## amorphous InGaZnO4, O atom (bonded to 1 In and 2 Ga at 1.85 to 2.06 Å), defect-free, quenched sample 4
LAK on r2SCAN geometries results
remark: such values missed their lab check; a learned potential made the glass
¹⁷O quadrupolar coupling constant C_Q: 2.69 MHz

## gaseous SnMe3(NEt2), name: (diethylamido)trimethyltin
ωB97X-D3(BJ) results
zero-point vibrational energy: 6.755 eV

## ZnCl3(H2O)⁻ (aq), tetrahedral configuration, multiplicity 1
ωB97M-V/SMD//B3LYP-D4 with no outer waters results
IAO partial charge of Zn: 1.43 e
average intrinsic atomic orbital (IAO) charge per Cl ligand: -0.83 e
net charge of the inner-sphere water molecule in the intrinsic atomic orbital basis: 0.06 e
highest IAO charge on any H atom: 0.435 e

## H-terminated Si(111), reaction SiHCl3(g) + H* → SiHCl2* + HCl(g) (exchange with a surface group; the two bonds swap partners) at a surface Si atom, 1.15 nm² supercell
transition-state theory on HSE06-D3(BJ)//r2SCAN+rVV10 with a CCSD(T) cluster correction results
remark: not checked against measurements
log10 of the rate constant (s⁻¹) for reaction from the adsorbed state at 800 °C: 0.9

## rutile TiO2 supercell (8 formula units) with 1 Zr substituting for Ti, coherent (110) epilayer on IrO2, space group P1, axes referred to the ideal rutile cell, a ≤ b
DFT-LDA results
remark: not checked against measurements; for one orientation of the dopants; the cell is polar, so this may be a frozen ferroelectric's response; undoped rutile TiO2 comes out much too soft; includes local shifts around the defects
formal-charge ionic polarization: 20.4 μC cm⁻²

## amorphous Si3N4 with surface densities of 4.3 NH2 and 4.3 NH per nm², tetrakis(dimethylamido)molybdenum adsorbed, 1.16 nm² supercell
transition-state theory on r2SCAN+rVV10 results
remark: not checked against measurements; one patch of a glass that a learned potential made; the reference surface relaxed to a lower form; the slab has a lower form
k_B T² d ln k_des/dT for molecular desorption at 250 °C: 0.73 eV
log10 of the pre-exponential factor for molecular desorption in s⁻¹ at 250 °C: 18.6
log10 of the first-order rate constant for molecular desorption in s⁻¹ at 150 °C: 9.9
log10 of the first-order rate constant for molecular desorption in s⁻¹ at 250 °C: 11.6
log10 of the first-order rate constant for molecular desorption in s⁻¹ at 350 °C: 12.7

## TiF2 adsorbed on Si-terminated C54-TiSi2(111)
optB88-vdW//rev-vdW-DF2 results
remark: the same calculation in rev-vdW-DF2 missed its lab check
formation energy relative to Ti(s), HF(g) and H2(g): -3.70 eV

## the gas-phase ion-pair formation e⁻ + ZrMeF → ZrF⁺ + CH3⁻ + e⁻
r2SCAN-D4//ωB97X-D3(BJ) results
remark: not checked against measurements; a ground state's spin is unsure
thermochemical threshold at 0 K: 9.75 eV

## an isolated pair of neutral K and Hf atoms, lowest electronic state found, spin-unrestricted
scalar-relativistic r2SCAN results
S² expectation value at an internuclear distance of 0.7 Å: 3.76
S² expectation value at an internuclear distance of 0.8 Å: 0.76
S² expectation value at an internuclear distance of 0.9 Å: 0.77
S² expectation value at an internuclear distance of 1 Å: 0.76
S² expectation value at an internuclear distance of 1.1 Å: 0.75
S² expectation value at an internuclear distance of 1.2 Å: 3.76

## clean TiN(100) surface, reaction Hf(NEtMe)4 → C12H31HfN4* + H* (by C-H scission, with the H going to the surface's N; Hf(NEtMe)4 = tetrakis(ethylmethylamido)hafnium), 1.16 nm² supercell
rev-vdW-DF2//r2SCAN+rVV10 results
remark: not checked against measurements
reaction energy with the products still adsorbed, referenced to the separated reactants: -1.19 eV

## the gas-phase dissociation Te(SiMe3)Cl → Te(SiMe3) + Cl
PBE0-D3(BJ)//ωB97X-D3(BJ) results
remark: not checked against measurements
bond dissociation energy D_0: 2.63 eV

## amorphous In-Zn oxide (In:Zn = 2:1), Zn atom (bonded to 4 O at 1.88 to 2.05 Å), defect-free, quenched sample 1
HSE06 on r2SCAN geometries results
remark: such values missed their lab check; a learned potential made the glass; the sign means little, as η is near 1
C_Q(⁶⁷Zn): 21.2 MHz

## clean Ru(0001) surface versus an a-SiO2 surface with 4.1 OH groups per nm², initial uptake of bis(cyclopentadienyl)ruthenium after the inhibitor 3-hexyne (100 Pa; a full layer wherever it stays), precursor partial pressure 10 Pa
transition-state theory on rev-vdW-DF2//r2SCAN+rVV10 (no better than guessing on published processes) results
remark: this method missed its lab check on sticking probabilities; first steps on ideal surfaces, not a film's selectivity; one patch of a glass that a learned potential made; the slab has a lower form; this approach missed its lab check on selectivity; uptake on Ru(0001) is rough
log10(R_Ru(0001)/R_SiO2) for uptake at 150 °C: -14.7
log10(R_Ru(0001)/R_SiO2) for uptake at 250 °C: -12.8
log10(R_Ru(0001)/R_SiO2) for uptake at 350 °C: -11.5

## gaseous NbOBr, name: bromooxoniobium
B2GP-PLYP-D3(BJ)//ωB97X-D3(BJ) results
remark: not checked against measurements
vertical ionisation energy (VIE): 7.78 eV
ionization energy (adiabatic): 7.69 eV
vertical first electron affinity: 1.43 eV
adiabatic electron affinity EA_ad: 1.64 eV
first VDE of the corresponding monoanion: 1.78 eV

## O-adsorbed Ru(0001) (θ = 5.3 O/nm², initially adsorbate-free surface), reaction O(g) → O(surface), 0.76 nm² surface cell
rev-vdW-DF2//r2SCAN+rVV10 results
remark: r2SCAN+rVV10 missed its lab check
mean ΔE_rxn from zero up to this coverage: -6.05 eV

## lutetium-doped Hf0.5Zr0.5O2 in the polar Pca2_1 phase, Lu on 12.5% of cation sites with compensating V_O on 3.12% of O sites, zero stress, one Hf14Zr14Lu4O62 SQS supercell, coherent switching path through the t-phase
HSE06 on r2SCAN+rVV10 geometries results
remark: not checked against measurements
energy barrier for polarization reversal: 27.6 meV per formula unit

## bare Ru(0001) versus amorphous HfO2 with 6.7 OH per nm², initial uptake of (cyclopentadienyl)tris(dimethylamido)hafnium after the inhibitor 3-hexyne (100 Pa; a layer with a one-molecule gap in each cell wherever it stays), precursor at 10 Pa
transition-state theory on r2SCAN+rVV10 (no better than guessing on published processes) results
remark: this method missed its lab check on sticking probabilities; first steps on ideal surfaces, not a film's selectivity; one patch of a glass that a learned potential made; this approach missed its lab check on selectivity; uptake on Ru(0001) is rough
log10(R_Ru(0001)/R_HfO2) for uptake at 150 °C: -12.4
log10(R_Ru(0001)/R_HfO2) for uptake at 250 °C: -12.1
log10(R_Ru(0001)/R_HfO2) for uptake at 350 °C: -11.9

## amorphous HfO2 between TiN(001) electrodes with 5.2 more O per nm², Hf atom (bonded to 7 O at 2.04 to 2.35 Å; 2.8 Å from the defect's centre; 3.5 Å into the amorphous HfO2 from the electrode's outer plane) at H on O's site (2.6 Å into the amorphous HfO2 from the electrode's outer plane) in a stack
PBEsol ΔSCF on r2SCAN geometries results
remark: atoms' shifts narrowly missed their lab check; one small model of the interface; the stack has a lower, rebuilt form; atoms move off their sites; a final state screened by an electron from the metal, up to 1 eV under the poorly screened one; the shift's zero is unsure by a few tenths of an eV; the frozen core made Hf's shifts 21% too large in test molecules
Hf 4f core-level shift relative to the mean binding energy 3 to 5.5 Å from the metal in defect-free amorphous HfO2: 0.48 eV
Hf 4f initial-state BE shift relative to the average for atoms between 3 and 5.5 Å from the metal in pristine amorphous HfO2: 0.67 eV
Hf 4f ΔBE, final-state part (ref. mean line 3–5.5 Å from the metal in defect-free a-HfO2): -0.19 eV

## an isolated pair of neutral Pd and Te atoms, lowest electronic state found, relative to the separate atoms
scalar-relativistic ωB97M-V results
remark: not checked against measurements
interaction energy at a separation of 0.8 Å: 664.4 eV
interaction energy at a separation of 0.9 Å: 418.3 eV
interaction energy at a separation of 1 Å: 269.8 eV
interaction energy at a separation of 1.1 Å: 174.2 eV
interaction energy at a separation of 1.2 Å: 111.3 eV
interaction energy at a separation of 1.3 Å: 70.98 eV

## gas-phase ligand-exchange intermediate (reactants RhCl(PF3)2 + SiH2Cl2, products RhH(PF3)2 + SiHCl3), singlet spin state, its reacting bonds limited to the old rhodium–chlorine and the new rhodium–hydrogen
ωB97X-D3(BJ) results
r_Si–Cl (bond formed during the reaction): 3.10 Å
Mayer bond order (MBO) of the Si–Cl bond created during the reaction: 0.06

## (111) surface of molybdenum covered with adsorbed ethylbenzene, 1.55 nm² cell, PhEt: ethylbenzene
optB88-vdW//rev-vdW-DF2 results
remark: not checked against measurements; lies above a mixture of thinner and denser layers in rev-vdW-DF2
mean energy of adsorption per adsorbed species at 1.3 nm⁻² (more negative = stronger binding, zero = unbound): -1.94 eV

## Ge substitutional at the Se site of freestanding single-layer 2H-WSe2
r2SCAN+rVV10 results
remark: a lower bound, as the guest's own compounds aren't counted; not checked against measurements
formation energy at q = 0 under tungsten-rich conditions with diamond-cubic germanium as the Ge source: 2.49 eV
formation energy at q = 0 under selenium-rich conditions with diamond-cubic germanium as the Ge source: 3.30 eV

## reaction WOI(g) + e⁻ → WI⁺(g) + O(g) + 2e⁻
B2GP-PLYP-D3(BJ)//ωB97X-D3(BJ) results
remark: not checked against measurements
thermochemical threshold at 0 K: 15.20 eV

## hydrogenated amorphous silicon carbonitride (SiCN:H) with 21% H (modelled as Si46N32C26H28), one He atom
r2SCAN on r2SCAN+rVV10 geometries results
remark: not checked against measurements; the glass is a bond-switching model
median permeation barrier over 5 cells (highest point on the lowest-barrier path through the glass, relative to the free gas): 0.67 eV
median of E_TS − E_min for diffusion over 5 cells (TS: highest point of the easiest path through the glass, min: lowest-energy site): 0.64 eV

## the gas-phase dissociation ZrF(OH)2⁻ → Zr(OH)2 + F⁻
ωB97M-V//ωB97X-D3(BJ) results
remark: not checked against measurements; a ground state's spin is unsure
fragmentation energy at 0 K: 4.13 eV

## the reaction 2 NiCp2(g) + SiH3CH3(g) → Ni2Si(s) + 4 CpH(g) + 1/2 C2H4(g)
r2SCAN+rVV10//rev-vdW-DF2 results
remark: this method missed its lab check, putting depositions too far uphill
electronic energy of reaction: -1.82 eV
reaction free energy at 200 °C with each gas at 1 bar: -2.69 eV
reaction free energy at 300 °C with each gas at 1 bar: -2.90 eV
reaction free energy at 400 °C with each gas at 1 bar: -3.10 eV

## 4-layer-thick WS2 film with an AbA/CaC/AbA/BaB layer sequence, stacking notation starts at the bottom, capitals mark anions
DFT-LDA results
remark: not checked against measurements
valence band maximum with respect to the top-surface vacuum level: -5.334 eV
vacuum-aligned CBM (top-side vacuum reference): -4.330 eV

## the gas-phase reaction PtCl2 → PtCl + Cl
ωB97M-V//PBE0-D3(BJ) results
remark: not checked against measurements; spin-orbit coupling is treated only roughly; the program warned about an electronic state
bond strength as the dissociation enthalpy at T = 298 K: 326.3 kJ/mol
Gibbs free energy of reaction at 298 K and 1 bar: 286 kJ/mol
Gibbs free energy of reaction at 500 K and 1 bar: 257 kJ/mol
Gibbs free energy of reaction at 700 K and 1 bar: 229 kJ/mol

## amorphous SiO2 with 4.1 F/nm², ligand transfer F* + SiCl2(CH3)2 → Cl* + SiFCl(CH3)2, which hands Cl to a top Si atom (originally bonded to 3 O and 1 F), 1.45 nm² surface cell
RPBE//r2SCAN+rVV10 results
remark: r2SCAN+rVV10 missed its lab check on barriers; one patch of a glass that a learned potential made
intrinsic activation energy (relative to the adsorbed reactant): 1.84 eV
E_TS − E_separated reactants: 2.27 eV
reverse activation barrier relative to the adsorbed products: 1.62 eV
highest overall barrier between any state and a later state, with the desorption step counted: 2.27 eV

## H-covered GaN(0001), reaction GaCH3(g) + H* → GaH(CH3)* (insertion in a surface bond) at a surface Ga atom, H on three top atoms in four, 1.05 nm² cell
r2SCAN+rVV10 results
q_Bader of the reacting H atom at the TS: -0.34 e

## adsorbed SiCl4 on 4H-SiC(0001):H with every surface Si site bearing one H, undissociated, 1.02 molecules/nm²
RPA+rSE@PBEsol//r2SCAN+rVV10 results
remark: not checked against measurements
E_slab+ads − E_slab − E_ads,free: -0.25 eV

## amorphous indium gallium zinc oxide with an atomic ratio of In:Ga:Zn = 2:2:1, O atom (of a hydroxyl; neighbours Ga at 1.89 Å (which has 4 O), Zn at 2.15 Å (5 O); H at 0.967 Å; 0.97 Å from the defect) at interstitial H (charge +1; as a hydroxyl; nearest metals Ga at 2.3 Å, Zn at 2.6 Å, Ga at 2.9 Å, In at 3.1 Å and Ga at 3.2 Å)
LAK ΔSCF on r2SCAN geometries results
remark: a learned potential made the glass; includes a lasting rearrangement of the glass; without the cell's charged background, about 0.2 eV higher per unit of positive charge
ΔBE(O 1s) relative to the O mean in the defect-free film: 1.87 eV